Calculated properties

Q: What does LC-ωPBE give for a Si dangling bond (backed by two C and one O) near the interface of SiO2 on 3C-SiC(001) (0.8 Å into the 3C-SiC from interface 1, total charge 0, reaction: Si• + H2O → Si-OH + H) (remark: one path at one site in one model; the bonds that change differ from those named; a higher saddle may be missing; not checked against measurements)?
A: The forward barrier is 2.59 eV.